| Formula | Case | Method | Remark | s-orbital spin population in the atom's PAW sphere [electrons] | p-electron spin moment of the atom within its PAW sphere [electrons] |
|---|---|---|---|---|---|
| amorphous InGaZnO4 | O atom (neighbours Zn at 1.97 Å (which has 4 O), Zn at 1.98 Å (5 O), Zn at 1.98 Å (4 O), Zn at 2.02 Å (4 O); 3.22 Å from the defect) at an O vacancy holding one H (charge 0; as H on metal; the missing O was bonded to 2 Ga and 1 Zn; nearest metals Ga at 1.9 Å, Zn at 2.5 Å, Ga at 2.9 Å, Ga at 3.0 Å and In at 3.6 Å) | HSE06 on r2SCAN geometries | a learned potential made the glass; this form is never the stable one in HSE06 | 0.006 | 0.050 |